Relaxed structures from a DFT study of these cases:
- N on Si's site with added H near the interface of Si3N4 on Si(001)
- N on Si's site near the interface of Si3N4 on Si(001)

They can include metastable forms and reference structures, such as a clean host or a free molecule. Learned potentials proposed many of the starting structures, and made any amorphous part.

A periodic cell (H19N73Si162), relaxed in HSE06:
254
Lattice="11.5491 0 0 0 11.5491 0 0.5542 0.4135 28.1478" pbc="T T T"
N 6.865 3.539 0.024
Si 6.552 8.949 0.026
N 11.404 5.019 0.123
N 6.534 10.635 0.111
H 0.083 5.993 0.274
N 4.04 3.945 0.464
N 4.147 0.226 0.572
Si 9.703 0.449 0.798
Si 9.716 8.476 0.944
Si 9.915 4.555 0.985
Si 2.489 3.46 1.149
Si 5.644 3.798 1.208
Si 2.541 11.515 1.234
Si 2.832 7.705 1.354
Si 5.634 11.405 1.408
Si 5.225 7.82 1.555
Si 9.968 2.354 2.215
Si 2.14 5.643 2.364
Si 9.778 6.387 2.379
Si 5.897 5.793 2.518
Si 9.644 10.187 2.487
Si 5.996 1.904 2.569
Si 2.182 9.624 2.586
Si 2.279 1.795 2.707
Si 5.726 9.665 2.931
Si 8.044 2.125 3.721
Si 0.193 6.027 3.71
Si 0.208 2.119 3.787
Si 7.888 6.021 3.783
Si 0.114 9.846 3.774
Si 3.985 5.741 3.905
Si 7.837 9.809 3.958
Si 4.161 1.901 4.062
Si 3.858 9.7 4.235
Si 7.953 4.035 5.117
Si 0.201 4.072 5.116
Si 0.184 0.189 5.194
Si 7.913 0.231 5.227
Si 0.186 7.888 5.157
Si 4.076 3.892 5.32
Si 3.974 7.662 5.341
Si 7.864 7.847 5.262
Si 4.027 0.089 5.502
Si 9.85 4.003 6.521
Si 9.831 0.131 6.601
Si 2.084 3.982 6.573
Si 6.061 3.972 6.576
Si 2.041 7.795 6.634
Si 5.953 7.776 6.642
Si 9.827 7.809 6.569
Si 6.038 0.134 6.692
Si 2.032 0.158 6.693
Si 9.842 2.093 7.922
Si 9.839 5.884 7.945
Si 2.064 2.102 7.998
Si 6.013 2.084 7.998
Si 6.02 5.849 8.001
Si 2.081 5.872 7.98
Si 2.092 9.722 7.984
Si 6.004 9.71 7.997
Si 9.833 9.722 7.96
Si 4.038 2.079 9.306
Si 7.952 2.078 9.333
Si 4.043 5.838 9.303
Si 4.044 9.714 9.317
Si 11.712 2.081 9.362
Si 7.952 5.875 9.368
Si 11.728 5.853 9.353
Si 0.193 9.69 9.363
Si 7.923 9.693 9.363
Si 4.043 11.671 10.621
Si 7.95 11.677 10.646
Si 3.992 3.954 10.736
Si 0.214 7.747 10.739
Si 4.1 7.749 10.658
Si 11.746 11.661 10.651
Si 7.924 3.964 10.759
Si 11.722 3.977 10.767
Si 7.961 7.779 10.768
Si 5.989 11.719 11.933
Si 2.199 7.66 12.026
Si 2.126 11.647 11.989
Si 9.86 11.614 12.035
Si 5.938 4.005 12.059
Si 5.992 7.765 12.085
Si 2.075 3.897 12.168
Si 9.837 3.95 12.162
Si 9.884 7.782 12.174
Si 2.24 9.653 13.205
Si 5.871 2.059 13.342
Si 6.123 9.803 13.255
Si 9.86 1.943 13.418
Si 2.047 1.913 13.51
Si 5.924 5.856 13.542
Si 9.993 9.758 13.492
Si 2.172 5.814 13.564
Si 9.801 5.856 13.568
Si 4.17 9.914 14.479
Si 7.836 1.974 14.564
Si 0.502 9.585 14.738
Si 7.977 9.743 14.71
Si 3.995 2.11 14.812
Si 7.832 5.828 14.932
Si 11.761 5.801 14.889
Si 11.671 1.8 14.963
Si 4.061 5.852 15.066
Si 4.147 8.137 15.912
Si 3.836 11.682 16.022
Si 7.908 11.711 15.995
Si 7.845 3.723 16.087
Si 11.707 3.798 16.121
Si 11.851 7.748 16.181
Si 7.806 7.869 16.154
N 11.526 0.632 16.349
Si 3.98 3.798 16.548
Si 1.365 11.065 16.457
H 9.813 9.795 17.013
Si 9.927 0.758 17.219
Si 9.785 3.217 17.302
Si 9.806 8.309 17.274
Si 2.304 8.496 17.259
Si 5.899 8.494 17.445
Si 5.947 11.665 17.388
Si 6.133 3.208 17.645
Si 1.801 3.504 17.76
N 1.777 10.11 17.914
N 6.016 10.097 18.174
H 2.347 1.261 18.277
N 6.221 1.535 18.452
N 2.798 7.404 18.505
N 1.701 1.96 18.627
N 5.667 7.337 18.716
H 6.372 6.608 18.754
N 9.766 4.058 18.885
N 6.6 4.336 18.94
H 11.612 7.33 18.894
H 6.752 10.073 18.887
N 1.267 4.703 18.956
Si 4.188 6.829 19.394
Si 9.99 11.216 19.407
N 3.971 5.108 19.451
Si 1.396 7.397 19.516
N 11.135 9.93 19.521
Si 9.825 8.771 19.591
Si 1.267 10.2 19.628
Si 8.182 4.103 19.669
Si 11.288 4.343 19.771
Si 0.814 1.482 20.065
N 8.752 10.149 20.069
N 10.711 0.94 20.244
Si 6.382 1.714 20.214
Si 5.322 4.308 20.192
Si 2.414 4.978 20.295
H 10.08 1.709 20.44
N 1.799 8.845 20.42
N 7.788 2.66 20.613
N 5.065 2.716 20.699
N 0.478 3.035 20.673
N 1.669 11.591 20.657
N 1.733 6.445 20.845
H 4.008 10.256 20.872
N 9.264 7.822 20.953
N 8.351 5.096 21.077
H 6.121 8.688 21.053
N 4.176 7.2 21.167
N 10.91 5.151 21.282
N 5.977 0.601 21.513
Si 2.623 7.826 21.492
H 6.494 5.782 21.595
Si 8.348 9.286 21.559
N 5.748 5.104 21.667
Si 9.547 6.215 21.67
N 6.626 9.284 21.704
N 3.048 4.43 21.822
N 3.987 10.429 21.875
Si 8.27 3.636 21.988
Si 11.216 3.571 22.057
Si 4.858 1.819 22.16
Si 4.262 5.735 22.208
Si 2.639 11.506 22.167
N 3.137 1.612 22.349
Si 5.696 10.613 22.289
N 9.759 2.829 22.367
H 11.572 8.805 22.467
Si 2.476 3.147 22.831
H 10.992 11.635 22.797
N 11.29 8.001 23.013
N 2.396 8.142 23.076
N 0.794 3.095 23.217
N 8.966 9.598 23.195
N 9.244 6.479 23.4
N 7.977 3.853 23.702
N 5.413 2.05 23.817
Si 9.801 8.135 23.797
N 2.061 10.886 23.75
N 10.868 11.582 23.805
N 8.206 0.988 23.861
Si 9.09 2.459 23.893
N 4.198 5.981 23.916
Si 1.098 7.469 23.891
N 6.049 10.847 24
N 1.349 5.832 24.105
H 4.394 7.957 24.246
Si 9.211 11.122 24.169
Si 2.645 9.305 24.282
Si 6.572 0.908 24.445
N 3.061 3.553 24.372
Si 8.374 5.371 24.471
H 0.588 5.335 24.559
N 4.274 8.87 24.675
Si 11.975 2.781 24.84
Si 2.812 5.229 24.75
Si 0.783 11.582 24.751
N 7.017 6.321 24.891
Si 5.47 5.664 25.018
N 10.266 2.563 25.056
Si 4.442 2.814 25.068
N 1.386 8.483 25.279
Si 5.543 9.795 25.279
N 1.282 1.517 25.529
N 10.083 8.439 25.52
N 5.213 4.16 25.783
N 8.785 10.858 25.841
N 11.938 4.112 25.914
N 9.109 4.936 26.001
N 11.882 10.749 26.125
N 6.563 1.027 26.189
Si 10.292 3.765 26.241
Si 11.647 9.073 26.223
N 3.913 1.744 26.315
N 6.969 8.854 26.278
Si 8.806 9.247 26.337
Si 6.751 7.089 26.446
N 2.802 5.35 26.494
N 4.739 10.596 26.518
N 5.174 6.534 26.57
Si 2.296 1.729 26.942
Si 7.985 0.397 27.031
Si 5.028 0.647 27
H 4.019 10.057 26.975
Si 4.43 5.073 27.072
Si 1.413 4.582 27.174
H 10.201 3.262 27.614
Si 8.575 5.104 27.676
N 7.769 6.598 27.696
Si 11.986 11.088 27.808
N 9.021 1.318 27.913
N 2.059 3.189 27.945
N 8.837 9.009 28.045
N 11.59 9.267 27.991
N 2.024 11.892 27.995
H 7.765 2.989 28.117
H 8.372 7.328 28.061
H 2.997 8.292 28.074

A periodic cell (H19N73Si162, charge -1, net moment 1 μB), relaxed in HSE06:
254
Lattice="11.5491 0 0 0 11.5491 0 0.5542 0.4135 28.1478" pbc="T T T"
N 6.867 3.525 0.032
Si 6.562 8.934 0.021
N 11.409 5.005 0.109
N 6.549 10.62 0.115
H 0.084 5.98 0.261
N 4.045 3.947 0.458
N 4.156 0.216 0.558
Si 9.711 0.439 0.802
Si 9.731 8.46 0.943
Si 9.926 4.538 0.984
Si 2.493 3.462 1.141
Si 5.644 3.795 1.212
Si 2.551 11.515 1.227
Si 2.836 7.709 1.357
Si 5.641 11.399 1.401
Si 5.231 7.819 1.559
Si 9.971 2.346 2.223
Si 2.142 5.647 2.365
Si 9.785 6.374 2.377
Si 5.9 5.792 2.524
Si 9.649 10.179 2.483
Si 5.994 1.902 2.573
Si 2.183 9.631 2.585
Si 2.283 1.798 2.701
Si 5.729 9.668 2.932
Si 8.041 2.134 3.731
Si 0.197 6.031 3.716
Si 0.214 2.123 3.791
Si 7.893 6.026 3.788
Si 0.116 9.858 3.78
Si 3.984 5.75 3.908
Si 7.842 9.821 3.96
Si 4.158 1.911 4.065
Si 3.857 9.713 4.233
Si 7.951 4.046 5.134
Si 0.204 4.076 5.123
Si 0.18 0.201 5.207
Si 7.912 0.242 5.237
Si 0.185 7.899 5.162
Si 4.072 3.904 5.326
Si 3.97 7.677 5.34
Si 7.87 7.86 5.262
Si 4.019 0.1 5.504
Si 9.855 4.011 6.535
Si 9.827 0.151 6.621
Si 2.083 3.997 6.585
Si 6.05 3.999 6.591
Si 2.04 7.816 6.638
Si 5.952 7.805 6.632
Si 9.829 7.825 6.58
Si 2.03 0.174 6.706
Si 6.028 0.151 6.695
Si 2.06 2.118 8.015
Si 5.995 2.102 8.002
Si 9.833 2.112 7.957
Si 2.08 5.896 7.987
Si 6.012 5.896 8.002
Si 9.849 5.897 7.953
Si 2.087 9.74 7.998
Si 5.991 9.73 8.001
Si 9.828 9.74 7.977
Si 4.032 2.108 9.327
Si 4.038 5.905 9.314
Si 4.038 9.739 9.335
Si 7.918 2.099 9.351
Si 11.716 2.1 9.393
Si 0.188 5.884 9.372
Si 7.95 5.897 9.356
Si 0.19 9.713 9.383
Si 7.907 9.713 9.368
Si 4.04 11.694 10.64
Si 4.008 4.018 10.722
Si 4.062 7.798 10.712
Si 0.211 11.675 10.688
Si 7.921 11.692 10.661
Si 7.864 4.002 10.761
Si 11.734 4.01 10.786
Si 0.217 7.78 10.77
Si 7.954 7.791 10.759
Si 9.842 11.644 12.032
Si 2.147 11.668 12.038
Si 5.97 11.707 11.973
Si 9.793 3.988 12.11
Si 5.895 4.056 12.125
Si 5.994 7.742 12.078
Si 2.163 7.757 12.128
Si 2.128 4 12.157
Si 9.868 7.829 12.176
Si 6.095 9.748 13.248
Si 2.15 2.017 13.439
Si 9.847 2.004 13.37
Si 5.868 2.065 13.361
Si 2.274 9.739 13.378
Si 9.7 5.881 13.519
Si 9.983 9.809 13.518
Si 2.159 5.879 13.626
Si 5.791 5.92 13.644
Si 7.853 2.012 14.563
Si 4.268 9.573 14.633
Si 7.957 9.724 14.69
Si 11.762 2.002 14.755
Si 11.656 5.84 14.804
Si 4.022 2.03 14.869
Si 7.76 5.86 14.934
Si 0.446 9.743 14.868
Si 3.927 5.971 15.296
Si 7.906 11.706 15.937
Si 11.616 3.882 16.041
Si 11.594 7.777 16.022
Si 4.24 11.522 15.962
Si 7.804 3.757 16.087
Si 7.696 7.89 16.16
N 0.926 10.746 16.241
Si 3.929 3.704 16.591
Si 3.725 8.164 16.667
Si 11.824 0.736 16.787
Si 2.489 10.32 16.906
H 9.716 9.785 17.122
Si 9.73 3.214 17.295
Si 9.694 8.286 17.296
Si 9.592 0.757 17.402
Si 6.11 11.658 17.4
Si 1.656 3.32 17.645
Si 5.889 8.554 17.564
Si 6.122 3.195 17.656
N 0.978 1.717 18.199
N 3.224 7.46 18.304
H 0.544 7.661 18.326
N 6.198 10.145 18.255
N 6.266 1.536 18.461
N 2.263 10.786 18.525
H 2.994 11.402 18.849
N 9.795 4.071 18.868
N 6.655 4.307 18.947
N 1.332 4.527 18.893
N 5.888 7.41 18.888
H 6.984 10.104 18.911
H 6.738 6.917 19.113
Si 1.758 7.598 19.152
N 4.084 5.094 19.414
Si 4.385 6.812 19.41
Si 9.889 11.165 19.442
N 11.173 9.946 19.472
Si 9.886 8.719 19.62
Si 8.228 4.083 19.671
Si 11.337 4.302 19.733
Si 1.275 10.306 19.829
Si 0.588 1.405 19.977
Si 2.486 4.995 20.138
N 8.764 10.033 20.112
Si 6.423 1.7 20.21
Si 5.392 4.29 20.191
N 1.939 8.885 20.342
N 10.535 0.865 20.351
H 9.892 1.633 20.516
N 1.782 6.507 20.478
N 7.83 2.64 20.626
N 0.45 2.953 20.614
N 5.107 2.707 20.705
N 1.503 11.685 20.872
N 9.312 7.765 20.985
H 6.154 8.755 20.959
H 3.9 10.113 20.971
N 8.398 5.07 21.091
N 4.183 7.171 21.18
N 10.986 5.116 21.262
Si 2.589 7.763 21.4
N 6.019 0.592 21.519
Si 8.349 9.208 21.591
N 5.767 5.083 21.685
H 6.514 5.762 21.651
Si 9.615 6.166 21.68
N 6.62 9.254 21.716
N 2.999 4.49 21.757
N 3.975 10.483 21.916
Si 11.249 3.521 22.017
Si 8.297 3.615 21.997
Si 4.908 1.815 22.164
Si 4.264 5.727 22.188
Si 2.63 11.577 22.224
Si 5.699 10.608 22.279
N 3.195 1.649 22.363
N 9.786 2.824 22.385
H 11.555 8.799 22.487
Si 2.499 3.178 22.781
H 11.007 11.624 22.799
N 11.287 7.974 23.007
N 2.369 8.125 22.997
N 0.824 3.077 23.189
N 8.961 9.544 23.224
N 9.289 6.423 23.419
N 7.989 3.817 23.712
N 5.451 2.042 23.823
Si 9.81 8.089 23.814
N 2.08 10.896 23.78
N 10.879 11.544 23.806
N 8.231 0.961 23.866
Si 9.114 2.433 23.898
N 4.211 5.979 23.903
Si 1.106 7.459 23.871
N 6.066 10.833 23.995
N 1.364 5.825 24.086
H 4.411 7.94 24.204
Si 2.66 9.293 24.211
Si 9.224 11.088 24.172
N 3.089 3.564 24.332
Si 6.596 0.889 24.445
H 0.602 5.323 24.531
Si 8.393 5.33 24.477
N 4.28 8.852 24.633
Si 2.829 5.23 24.736
Si 12.002 2.776 24.814
Si 0.788 11.569 24.761
N 7.04 6.296 24.888
Si 4.455 2.807 25.048
Si 5.483 5.654 25.003
N 10.296 2.539 25.055
N 1.404 8.482 25.244
Si 5.542 9.777 25.258
N 1.293 1.511 25.523
N 10.105 8.411 25.532
N 5.222 4.152 25.775
N 8.803 10.836 25.848
N 11.958 4.109 25.89
N 9.121 4.895 26.013
N 11.888 10.736 26.133
N 6.578 1.005 26.19
Si 10.321 3.739 26.241
Si 11.673 9.058 26.215
N 3.924 1.736 26.298
N 6.983 8.834 26.276
Si 8.823 9.224 26.34
Si 6.768 7.071 26.439
N 2.813 5.346 26.482
N 4.748 10.576 26.506
N 5.188 6.527 26.557
Si 2.308 1.722 26.931
H 4.01 10.049 26.947
Si 5.035 0.631 26.985
Si 7.999 11.927 27.032
Si 4.441 5.067 27.061
Si 1.425 4.575 27.157
H 10.27 3.246 27.621
Si 8.585 5.08 27.679
N 7.783 6.577 27.692
Si 11.998 11.074 27.812
N 9.032 1.307 27.91
N 2.071 3.184 27.933
N 8.848 8.99 28.048
N 11.61 9.248 27.991
N 2.035 11.888 27.988
H 7.762 2.973 28.127
H 8.382 7.308 28.063
H 3.006 8.296 28.075

A periodic cell (H19N73Si162, charge -2), relaxed in HSE06:
254
Lattice="11.5491 0 0 0 11.5491 0 0.5542 0.4135 28.1478" pbc="T T T"
N 6.877 3.537 0.038
Si 6.556 8.944 0.019
N 11.418 5.013 0.132
N 6.548 10.63 0.117
H 0.112 5.981 0.291
N 4.048 3.935 0.474
N 4.156 0.221 0.575
Si 9.71 0.454 0.792
Si 9.921 4.564 0.987
Si 9.715 8.478 0.953
Si 2.496 3.452 1.15
Si 5.651 3.799 1.215
Si 2.55 11.513 1.234
Si 2.833 7.717 1.347
Si 5.645 11.406 1.405
Si 5.225 7.831 1.552
Si 9.968 2.365 2.212
Si 2.14 5.654 2.35
Si 9.781 6.399 2.376
Si 5.898 5.805 2.511
Si 9.645 10.205 2.478
Si 5.999 1.909 2.571
Si 2.181 9.635 2.582
Si 2.277 1.795 2.707
Si 5.727 9.676 2.929
Si 8.044 2.152 3.719
Si 0.199 6.052 3.701
Si 0.208 2.142 3.782
Si 7.888 6.048 3.773
Si 0.115 9.877 3.764
Si 3.981 5.767 3.891
Si 7.839 9.846 3.947
Si 4.158 1.922 4.056
Si 3.855 9.733 4.224
Si 0.2 4.1 5.105
Si 7.946 4.069 5.11
Si 0.189 7.922 5.14
Si 0.181 0.218 5.191
Si 7.91 0.264 5.223
Si 7.871 7.886 5.237
Si 4.064 3.92 5.302
Si 3.967 7.697 5.318
Si 4.022 0.118 5.498
Si 9.847 4.043 6.508
Si 9.83 7.855 6.545
Si 9.827 0.17 6.597
Si 2.08 4.022 6.564
Si 6.042 4.022 6.556
Si 2.041 7.842 6.616
Si 5.951 7.838 6.594
Si 2.028 0.196 6.691
Si 6.032 0.18 6.684
Si 9.835 2.139 7.914
Si 5.999 5.927 7.945
Si 9.839 5.937 7.914
Si 9.829 9.76 7.949
Si 2.059 2.146 7.992
Si 6.001 2.139 7.979
Si 2.078 5.924 7.959
Si 2.089 9.761 7.98
Si 5.994 9.752 7.974
Si 4.035 2.144 9.297
Si 7.935 2.137 9.314
Si 4.046 5.949 9.271
Si 7.924 5.937 9.291
Si 11.725 5.923 9.326
Si 7.909 9.731 9.336
Si 4.046 9.768 9.309
Si 11.705 2.138 9.353
Si 0.187 9.738 9.356
Si 4.043 0.177 10.605
Si 7.92 0.172 10.607
Si 11.743 0.165 10.639
Si 4.038 4.069 10.669
Si 7.914 4.061 10.697
Si 11.733 4.056 10.733
Si 4.054 7.83 10.69
Si 7.913 7.801 10.719
Si 11.746 7.803 10.74
Si 5.982 0.2 11.93
Si 2.132 0.197 11.972
Si 5.961 4.067 12.031
Si 9.823 11.662 11.981
Si 2.141 4.082 12.062
Si 9.815 4.063 12.088
Si 2.149 7.811 12.093
Si 5.972 7.787 12.08
Si 9.818 7.793 12.112
Si 2.184 2.13 13.329
Si 5.936 2.115 13.309
Si 9.829 2.054 13.275
Si 2.117 9.815 13.309
Si 6.057 9.817 13.252
Si 9.844 9.76 13.388
Si 2.163 5.92 13.58
Si 5.909 5.883 13.562
Si 9.809 5.917 13.579
Si 4.122 9.937 14.5
Si 7.891 1.992 14.553
Si 11.765 2.084 14.569
Si 7.904 9.751 14.706
Si 11.777 9.816 14.726
Si 4.071 2.202 14.75
Si 7.833 5.824 14.939
Si 11.769 5.944 14.948
Si 4.041 5.861 15.109
Si 4.138 8.156 15.938
Si 3.823 11.777 15.938
Si 0.546 0.25 15.961
Si 7.914 11.721 15.996
Si 7.885 3.707 16.108
Si 11.713 3.849 16.072
Si 7.797 7.862 16.16
Si 0.325 7.975 16.214
N 2.189 11.731 16.27
Si 3.942 3.751 16.588
H 9.671 9.807 17.098
Si 9.933 0.665 17.248
Si 9.839 3.127 17.294
Si 9.785 8.317 17.294
Si 2.393 8.559 17.401
Si 5.914 11.686 17.353
Si 5.893 8.499 17.451
Si 6.139 3.188 17.637
H 2.215 10.843 17.707
Si 1.669 3.27 17.784
N 6.044 10.11 18.14
N 2.241 10.014 18.336
N 6.228 1.524 18.461
N 1.227 1.813 18.488
N 2.743 7.324 18.57
N 5.629 7.345 18.733
H 6.35 6.632 18.786
H 6.81 10.102 18.821
N 9.803 3.974 18.891
N 6.634 4.303 18.947
H 11.562 7.204 18.939
N 1.291 4.593 18.966
Si 4.161 6.79 19.416
Si 9.981 11.188 19.421
N 4.003 5.063 19.47
N 11.169 9.908 19.452
Si 1.341 7.301 19.578
Si 9.866 8.739 19.6
Si 8.22 4.046 19.664
Si 11.326 4.234 19.791
Si 1.303 10.137 19.773
Si 0.716 1.414 20.031
N 8.776 10.084 20.093
Si 6.392 1.683 20.21
Si 5.361 4.277 20.195
Si 2.437 4.88 20.279
N 10.64 0.838 20.396
H 10.003 1.596 20.612
N 7.797 2.622 20.636
N 1.61 8.71 20.592
N 5.084 2.691 20.715
N 0.489 2.957 20.752
N 1.617 11.556 20.766
N 1.737 6.319 20.876
H 3.985 10.213 20.892
N 9.312 7.783 20.982
H 6.147 8.688 21.022
N 8.367 5.058 21.073
N 4.157 7.15 21.196
N 10.919 5.093 21.296
N 5.982 0.569 21.522
Si 2.58 7.711 21.543
H 6.498 5.774 21.601
Si 8.367 9.241 21.564
N 5.774 5.074 21.681
Si 9.569 6.164 21.667
N 6.638 9.245 21.718
N 3.076 4.362 21.835
N 3.984 10.397 21.896
Si 8.268 3.611 21.997
Si 11.224 3.535 22.092
Si 4.865 1.791 22.164
Si 4.269 5.678 22.207
Si 2.632 11.481 22.192
Si 5.697 10.579 22.282
N 3.156 1.573 22.395
N 9.756 2.814 22.407
H 11.606 8.647 22.371
Si 2.476 3.103 22.846
H 11.002 11.633 22.8
N 11.316 7.975 23.07
N 2.425 8.066 23.136
N 8.969 9.565 23.215
N 0.797 3.077 23.269
N 9.248 6.448 23.406
N 7.967 3.831 23.722
N 5.43 2.029 23.826
Si 9.812 8.106 23.8
N 2.081 10.845 23.795
N 10.88 11.563 23.812
N 8.213 0.959 23.873
Si 9.082 2.439 23.916
N 4.21 5.934 23.923
Si 1.109 7.432 23.946
N 6.053 10.819 24.003
N 1.352 5.793 24.141
Si 9.225 11.095 24.167
H 4.416 7.934 24.254
Si 2.658 9.263 24.305
Si 6.578 0.879 24.441
N 3.067 3.517 24.392
Si 8.378 5.351 24.471
H 0.59 5.278 24.562
N 4.289 8.833 24.708
Si 2.824 5.19 24.756
Si 0.791 11.547 24.759
Si 11.963 2.746 24.872
N 7.023 6.303 24.902
Si 5.479 5.634 25.022
N 10.252 2.532 25.093
Si 4.456 2.788 25.07
N 1.403 8.447 25.333
Si 5.552 9.775 25.283
N 10.091 8.406 25.537
N 1.279 1.485 25.552
N 5.227 4.133 25.799
N 8.8 10.838 25.849
N 11.93 4.076 25.95
N 9.112 4.925 26.011
N 11.876 10.724 26.136
N 6.571 1.003 26.19
Si 11.652 9.049 26.241
N 3.922 1.72 26.321
Si 10.282 3.744 26.261
N 6.978 8.838 26.287
Si 8.817 9.227 26.34
Si 6.753 7.072 26.45
N 2.811 5.324 26.505
N 4.759 10.571 26.536
N 5.181 6.51 26.579
Si 2.306 1.71 26.943
Si 5.038 0.627 27.001
H 4.02 10.041 26.972
Si 7.996 11.931 27.026
Si 4.438 5.051 27.076
Si 1.42 4.563 27.183
H 10.176 3.265 27.641
Si 8.583 5.102 27.679
N 7.769 6.591 27.707
Si 11.991 11.076 27.811
N 9.022 1.313 27.911
N 2.07 3.171 27.955
N 11.595 9.257 28.012
N 2.033 11.876 28.001
H 7.77 2.985 28.124
H 8.374 7.325 28.064
H 3 8.314 28.067
N 8.84 8.999 28.052
